Computed values

Within r²SCAN, MnAu3 (Pmmn) is found to have an atomic volume of 17 Å³ per atom.
Within r²SCAN, Ti2Zn5Si (Pbam) is found to have an atomic volume of 14 Å³ per atom.
Within r²SCAN, Ti2VPd (P42/mmc) is found to have an atomic volume of 15 Å³ per atom.
hexagonal Zr6AgAs2 (No. 189) was studied in r²SCAN, where its atomic volume equals 20 Å³ per atom.